Simulation summary

Task: estimate the r2SCAN on HSE06 geometries result for F on O's site next to interstitial H in monoclinic ZrO2 [P21/c] (charge +1, spin 1/2, on the O site with 3 Zr at a mean 2.09 Å, about C1 symmetry, nucleus: Zr with 7 O at 2.05 to 2.25 Å, 3.34 Å from the atom with the most spin) (remark: not checked against measurements; this charge is never the stable one).
Answer: quadrupole coupling eQVzz/h of ⁹¹Zr -30.7 MHz

Task: estimate the DD-PBE0 on HSE06 geometries result for a missing Hf atom in ordered Hf0.5Zr0.5O2 [Pc] (polar orthorhombic phase, Hf and Zr in alternate (001) planes, charge -1, spin 1/2, about C1 symmetry, nucleus: Zr with 7 O at 1.98 to 2.29 Å, 4.63 Å from the atom with the most spin) (remark: the state is in doubt).
Answer: quadrupole coupling eQVzz/h of ⁹¹Zr 27.3 MHz and net spin on the atom (in its Voronoi cell) 0.000 electrons